Simulation summary

formula  symmetry  functional  remark  result  experimental value
ZnIn₂SnN₄  I4̄2m  HSE  -  calculated minimum direct band gap 0.83 eV; calculated band-gap energy (incl. SOC) 0.83 eV  -
LiGdHg₆Cd₄Te₄Se₈  P1  r2SCAN+rVV10  -  ΔEf -0.56 eV/atom  -
Tl₂₃Cu₇AuTcBr₄₈  P1̄  r2SCAN+U+rVV10  the magnetic order is undecided  magnetization M 0.03 μB/atom  -
Ba2Au3Zn  P6/mmm  r²SCAN  -  magnetization M 0.00 μB/atom  -
CuZnTaTe₄  I222  r2SCAN+rVV10  -  ΔEf -0.31 eV/atom  -
MoO3  I23  SCAN  -  ΔEf -2.08 eV/atom  MoO3 (orthorhombic, Pnma): formation enthalpy -745 kJ/mol, or -1.93 eV/atom (298 K)
KCoP₂O₇  P2₁/c  r2SCAN+U  -  density 3.15 g/cm³; energy above the convex hull of competing phases -17 meV/atom  -
TlAgMgCdSe4  P3m1  HSE  -  calculated band gap Eg 0.20 eV  -
Co5Ni2Pt5  P4/mmm  r²SCAN  -  magnetization M 1.13 μB/atom  -
Ti₂ZnSb₃  P4₂/nmc  r²SCAN  -  bulk modulus B0 95 GPa  -
bismuthinite (Bi2S3)  Pnma  r2SCAN+rVV10  -  density 6.81 g/cm³; energy above the convex hull of competing phases -83 meV/atom; crystal binding energy relative to isolated atoms 3.32 eV/atom  density 6.8081 g/cm³ (bismuthinite, stibnite type, 299 K, X-ray diffraction), cohesive energy 1393.7 kJ/mol, or 2.8889 eV per atom (298 K, standard enthalpy of atomisation)
Li2Nd2Ge3  Cmcm  r²SCAN  -  ΔEf -0.79 eV/atom  -
Ta6Ni16Ga4Ge3  I4/mmm  r²SCAN  -  ΔEf -0.37 eV/atom  -
Ir₃AsP  I4/mmm  r2SCAN, with faces that a learned potential relaxed and DFT didn't  -  formation energy of a 5 nm nanoparticle from MLIP-relaxed slabs (no DFT relaxation) -0.136 eV/atom  -
PuBO₃  R3̄c  r²SCAN  with spin-orbit coupling  energy above the convex hull of competing phases 64 meV/atom  -
Au₂Ti₇N₆  P3̄m1  r²SCAN  -  shear modulus 109 GPa; Young's modulus 283 GPa  -